Compound & Symmetry & Theory & Random phase approximation (RPA) bulk modulus B [GPa] \\
\hline
SrAl$_3$Si & I4mm & the RPA on the bulk modulus (on r2SCAN's orbitals) & 61 \\